Calculated properties

r²SCAN predicts that AlMgZnSbO6 [R3, No. 146] has an electron effective mass of 0.33 mₑ.